Simulation summary

ordered MoS₀.₅Te₁.₅ [P3m1, no. 156], P3m1 ordering, 18% unlike pairs by PET-MAD-S 1.6 (machine-learned potential) (remark: doubtful: it includes the strain energy of another functional's geometry) => energy relative to the P3m1 ordering with 22% unlike pairs -1.146 meV per atom